First-principles data

## fluorinated monoclinic HfO2(001) surface with 7.6 bridging F atoms per nm², Cl atom (bonded to Ti; Cl-Ti 2.17 Å) of intact adsorbed TiCl4, areal coverage of 0.95 per square nanometer
r²SCAN+rVV10 results
remark: one of several forms of this termination; the surface is metastable, as it has a lower form
height above the adsorbate-free surface's top heavy atom: 2.9 Å

## vapor-phase conversion of HfCl4 to Hf(CH3C(O)O)Cl3 by protonolysis with CH3C(O)OH (byproduct HCl)
transition-state theory with Eckart tunneling on PW6B95-D3(BJ)//ωB97X-D3(BJ) results
remark: the same calculation in ωB97M-V missed its lab check on rates; overstated, as the saddle lies below the reactants
log10 of the rate constant in cm³ molecule⁻¹ s⁻¹ (100 °C, high-pressure limit): -14.2
log10 of the rate constant in cm³ molecule⁻¹ s⁻¹ (200 °C, high-pressure limit): -14.3
log10 of the rate constant in cm³ molecule⁻¹ s⁻¹ (300 °C, high-pressure limit): -14.3
log10 of the rate constant in cm³ molecule⁻¹ s⁻¹ (400 °C, high-pressure limit): -14.2